Simulation summary

We ran r²SCAN+U on manganotantalite (MnTa2O6) and found that its Mn-site Vzz is 1.35 ×10²¹ V/m², its (Vxx − Vyy)/Vzz at the Mn site is 0.83, its unsigned quadrupole coupling constant (QCC) of Mn is 10.8 MHz, its highest nuclear quadrupole resonance frequency of manganese is 2.93 MHz, its Ta-site Vzz is 14.1 ×10²¹ V/m² and its (Vxx − Vyy)/Vzz at the Ta site is 0.44.
When Li4FeN2 (P-1, no. 2) is calculated with r²SCAN, the Fe-site Vzz is -16.7 ×10²¹ V/m² and the (Vxx − Vyy)/Vzz at the Fe site is 0.52.